Crystal, Symmetry, Case, Theory, Remark, Result
Ge1 Sb2 Se2 Te2, R-3m, "(10-11) surface plane, film 11.0 angstroms in thickness", GGA-PBEsol, -, γ_surf 0.3 J/m^2
YAlO3, Imma, "neutral O vacancy (5-fold site), 40-atom cell, from the pure elements", SevenNet-0+D3(BJ) (machine-learned potential), -, formation energy 8.4 eV
Ni1 Pd1 Si2, Pmn2_1, "(100) surface plane, film 5.1 angstroms in thickness", GGA-PBE, -, electron work function 4.5 eV
Al4 Cu1 Mn1, I422, "neutral Al_Cu defect, 24-atom simulation cell, with respect to the elemental phases", MACE-MPA-0 (machine-learned potential), -, formation energy 0.6 eV
Al2 Ga2 Mg1 O8 Zn1, Imm2, -, PBE+D3(BJ), doubtful: it includes the strain energy of another functional's geometry, AlGaZnO4–AlGaMgO4 mixing energy (Imma endmembers as reference) -1.290 meV per atom
As4 Ga1 In4 Sb1, Imm2, -, GGA-PBEsol, -, theoretical density 5.583 g/cm^3; average nearest-neighbor distance ⟨dNN⟩ 2.583 Å; unit-cell edge length a 4.322 Å; length of lattice vector b 21.48 Å; c-axis length 6.091 Å; average bond length from Sb to its 4 closest atoms 2.723 Å
HfSi4C5, I-4, "B substituting for C (next to 4 Si), 1 in 20", GGA-PBE, "doubtful: the moment doesn't fit the electron count, so bands are partly filled on this k-mesh", cell spin magnetic moment 0.889 μB; maximum site-projected spin moment 0.139 μB
Ge3 N4 O2 Si1, P1, -, HSE, doubtful: it includes the strain energy of another functional's geometry, Si2N2O–Ge2N2O mixing energy (Cmc21 endmembers as reference) 1.803 meV per atom